compound	symmetry	case	functional	remark	mean density of states in a window of roughly ±0.2 eV centred on EF [states/eV per atom]
Ti2PbC	P63/mmc	+1.5% biaxial strain in the (0001) plane, other dimensions held	optB88-vdW	-	0.584
Cd3SSe2	P-3m1	-	PBEsol	doubtful	0.147